First-principles data

Crystal	Symmetry	Case	Functional	Result
iron silicide (Fe$_{11}$Si)	Cmmm	at 3 GPa	DFT (r2SCAN)	a 4.008 Å; lattice parameter b 12.05 Å; unit cell dimension c 5.643 Å; density ρ 7.827 g/cm^3; mean nearest-neighbour (NN) spacing 2.444 Å; minimum first-shell coordination distance d$_{min}$ of Fe 2.438 Å
KNaPH	P3m1	+3% uniaxial strain along [11-20]	hybrid DFT (HSE06)	a 4.973 Å; unit cell dimension c 4.336 Å; density ρ 1.650 g/cm^3; mean nearest-neighbour (NN) spacing 2.172 Å; minimum first-shell coordination distance d$_{min}$ of Na 2.868 Å; longest Na bond length in the first coordination shell 2.917 Å